{"formula": "Si6Ge5Sn", "sg": "P3m1", "case": "-2% uniaxial strain along [0001]", "xc": "DFT (PBEsol)", "volume [Å³/atom]": 22.0}